Hf2NbWC4 [C2/m, no. 12]; r2SCAN; cell volume per atom 11.5 Å³ per atom
MoWCoNi2Si4 [Cm, no. 8]; PET-OMat-S (machine-learned potential); cell volume per atom 14.2 Å³ per atom
Pd5Ag2Cu2Sn3 [Imm2, no. 44]; PET-MAD-S 1.6 (machine-learned potential); cell volume per atom 16.3 Å³ per atom
Y3AsP2O12 [C222, no. 21]; PBEsol; cell volume per atom 21.2 Å³ per atom